Calculations on a nickel interstitial in α-aluminum oxide (charge +1, spin 1/2, about Ci symmetry, nucleus: Ni with 6 O at 2.01 to 2.13 Å and 2 Al at 2.18 Å, part of the defect and with the most spin) with r²SCAN on HSE06 geometries (remark: transition-metal guests' couplings missed their lab check; much of the isotropic part may be the PAW potential's error; the orbital term is left out, and may be large) yield an A_iso(⁶¹Ni) of 78.8 MHz.